Computed values

Crystal & Symmetry & System & Theory & Remark & Result \\
\hline
Co3CuAl2 & P4mm & (110) surface, 3.9 Å film & PBEsol & doubtful & spin polarisation near the Fermi level -32.64 % \\
Co$_2$Cu$_5$(110) surface & I4/mmm & d$_{slab}$ = 8.8 Å & r2SCAN & - & mean distance to the nearest neighbour 2.463 Å; distance between the film's outermost nuclei 7.080 Å; shortest distance between two atoms 2.392 Å \\
Nb$_4$AlC$_3$ & P6$_3$/mmc & - & BEEF-vdW & - & density of states within about 0.4 eV of the Fermi level 0.322 states/eV per atom \\
K$_2$AgCuF$_6$ & I4/mmm & V$_{\mathrm{F}}$[0], vs. pure elements, 30 atoms/cell & r2SCAN & - & defect formation energy 2.74 eV \\
Fe5Si & P-3m1 & (10-10) surface, 13.6 Å film & LDA & doubtful: it includes the strain energy of another functional's geometry & surface energy 3.49 J/m2 \\
WTi$_2$VC$_4$(11$\bar{2}$0) surface & R3m & d$_{slab}$ = 7.5 Å & SOGGA & doubtful: it includes the strain energy of another functional's geometry & surface energy 3.54 J/m2 \\
Nb$_2$Mo$_2$S$_3$Se$_5$ & Cm & - & MS-B86bl & - & density of states within about 0.4 eV of the Fermi level 0.344 states/eV per atom \\
BaSb$_2$O$_4$ & C2/m & - & PBEsol+D3 & - & hole mass (harmonic mean over directions) 2.012 m_e \\
Ti$_5$Te$_8$ & C2/m & V$_{\mathrm{Ti}}$[0] (7-fold site), 26 atoms/cell & PBEsol & - & density of states within about 0.4 eV of the Fermi level 0.617 states/eV per atom \\
ZrPt$_8$(110) surface & I4/mmm & d$_{slab}$ = 11.9 Å & r2SCAN & - & surface energy 1.88 J/m2 \\
NbWAl$_{10}$ & P312 & Hg$_{\mathrm{Al}}$ (site 2 of 5), substitution level 1/40 & SCAN & doubtful: it includes the strain energy of another functional's geometry & substitution energy 1.64 eV \\
Co3Ni3Cu & P63/m & (0001) surface, 10.0 Å film & r2SCAN & - & work function 4.94 eV \\